Calculated properties

## surface reaction CFO_ads → CO_ads + F_ads on single-crystal Pt(111)
rev-vdW-DF2 results
length of the breaking C-F bond in the transition state: 1.70 Å
ν_imag of the transition state (magnitude, slab frozen): 249 cm-1
net charge on the adsorbate at the saddle point (Bader partitioning): -0.38 e
zero-point energy contribution to the forward activation barrier: -0.04 eV